Calculated properties

DFT (PBEsol) gives the band of the O-C stretch of CH3 bonded to O (the lower in wavenumber of 2 such; one mode per cell) at the reacting site after the step Hf-O-H* + Ti(OMe)4 → Hf-O-Ti(OMe)3* + MeOH (earlier: HfCl4 binds at O-H and loses Cl as HCl, then H2O replaces the grafted group's Cl with OH, releasing HCl (three times)) on hydroxylated α-cristobalite SiO$_{2}$(101) (single silanols, 4.9 OH/nm²) (cell covering 1.6 square nanometres) (remark: the product may have lower forms) an average length of the stretching bonds of 1.416 Å.